We ran r2SCAN+SOC on holes in the valence band of tetragonal LiCa2C3H (space group P4/mbm) and found that its (PF/τ)_max (300 K) is 4.0 ×10¹⁰ W/(m K² s), its (PF/τ)_max (600 K) is 18 ×10¹⁰ W/(m K² s) and its (PF/τ)_max (900 K) is 36 ×10¹⁰ W/(m K² s).

When free carriers (electrons) in monoclinic Sn2OF2 (space group C2/m) is calculated with HSE06+SOC, the (PF/τ)_max (300 K) is 11 ×10¹⁰ W/(m K² s), the (PF/τ)_max (600 K) is 29 ×10¹⁰ W/(m K² s) and the (PF/τ)_max (900 K) is 47 ×10¹⁰ W/(m K² s).

When holes in the valence band of orthorhombic CuScZrSe4 (space group Imma) is calculated with r2SCAN+SOC (remark: The undoped crystal's own electrons and holes change the coefficient by 10 μV/K or more up to 10¹⁹ per cm³ at 300 K, up to 10²⁰ at 600 K and up to 10²⁰ at 900 K, and the second set's often at heavier doping and lower temperature too. Those values, of which some even have their sign reversed, hang on the overlap, and on giving electrons and holes the same relaxation time. r2SCAN can close a real gap. HSE06 gives these bands a gap of 0.31 eV), the peak relaxation-time-normalized power factor at 300 K with S at least 100 μV K⁻¹ in absolute value is 4.2 ×10¹⁰ W/(m K² s) and the peak relaxation-time-normalized power factor at 600 K with S at least 100 μV K⁻¹ in absolute value is 21 ×10¹⁰ W/(m K² s).

When free carriers (electrons) in trigonal AgScS2 (space group P-3m1) is calculated with r2SCAN+SOC (remark: The undoped crystal's own electrons and holes change the coefficient by 10 μV/K or more up to 10¹⁸ per cm³ at 900 K, and the second set's often at heavier doping and lower temperature too. Those values hang on the gap, and on giving electrons and holes the same relaxation time. r2SCAN usually makes a gap too narrow. HSE06 gives these bands a gap of 1.91 eV), the (PF/τ)_max (300 K) is 11 ×10¹⁰ W/(m K² s), the (PF/τ)_max (600 K) is 34 ×10¹⁰ W/(m K² s) and the (PF/τ)_max (900 K) is 65 ×10¹⁰ W/(m K² s).

When holes in the valence band of triclinic C14H12CdN8S2 (space group P-1) is calculated with HSE06+SOC, the (PF/τ)_max (300 K) is 7.8 ×10¹⁰ W/(m K² s), the (PF/τ)_max (600 K) is 8.9 ×10¹⁰ W/(m K² s) and the (PF/τ)_max (900 K) is 9.0 ×10¹⁰ W/(m K² s).

We ran HSE06+SOC on holes in the valence band of tetragonal CuGa3As2Te2 (space group P-4m2) and found that its (PF/τ)_max (300 K) is 7.4 ×10¹⁰ W/(m K² s), its (PF/τ)_max (600 K) is 26 ×10¹⁰ W/(m K² s) and its (PF/τ)_max (900 K) is 46 ×10¹⁰ W/(m K² s).

We ran r2SCAN+SOC on free carriers (electrons) in triclinic C6H4BaN2O5 (space group P-1) (remark: The electrons are so heavy that they may hop rather than move in bands, which the calculation assumes) and found that its (PF/τ)_max (300 K) is 5.8 ×10¹⁰ W/(m K² s), its (PF/τ)_max (600 K) is 7.2 ×10¹⁰ W/(m K² s) and its (PF/τ)_max (900 K) is 6.8 ×10¹⁰ W/(m K² s).

We ran HSE06+SOC on free carriers (electrons) in gamma-yttrium disilicate and found that its (PF/τ)_max (300 K) is 2.9 ×10¹⁰ W/(m K² s), its (PF/τ)_max (600 K) is 8.0 ×10¹⁰ W/(m K² s) and its (PF/τ)_max (900 K) is 14 ×10¹⁰ W/(m K² s).

When holes in the valence band of cubic TaPtAl (space group F-43m) is calculated with HSE06+SOC, the (PF/τ)_max (300 K) is 27 ×10¹⁰ W/(m K² s), the (PF/τ)_max (600 K) is 55 ×10¹⁰ W/(m K² s) and the (PF/τ)_max (900 K) is 81 ×10¹⁰ W/(m K² s).

When electrons in PdAs2 (space group Pa-3) is calculated with HSE06+SOC, the (PF/τ)_max (300 K) is 7.2 ×10¹⁰ W/(m K² s), the (PF/τ)_max (600 K) is 17 ×10¹⁰ W/(m K² s) and the (PF/τ)_max (900 K) is 21 ×10¹⁰ W/(m K² s).

When holes in the valence band of tetragonal ordered Ga0.5Al0.5Sb (space group I-42d) is calculated with r2SCAN+SOC (remark: The undoped crystal's own electrons and holes change the coefficient by 10 μV/K or more up to 10¹⁸ per cm³ at 900 K, and the second set's often at heavier doping and lower temperature too. Those values hang on the gap, and on giving electrons and holes the same relaxation time. r2SCAN usually makes a gap too narrow. HSE06 gives these bands a gap of 1.23 eV), the peak relaxation-time-normalized power factor at 600 K with S at least 100 μV K⁻¹ in absolute value is 16 ×10¹⁰ W/(m K² s) and the peak relaxation-time-normalized power factor at 900 K with S at least 100 μV K⁻¹ in absolute value is 34 ×10¹⁰ W/(m K² s).

When free carriers (electrons) in hexagonal BaZnGe (space group P63/mmc) is calculated with HSE06+SOC, the (PF/τ)_max (300 K) is 0.72 ×10¹⁰ W/(m K² s), the (PF/τ)_max (600 K) is 3.2 ×10¹⁰ W/(m K² s) and the (PF/τ)_max (900 K) is 6.8 ×10¹⁰ W/(m K² s).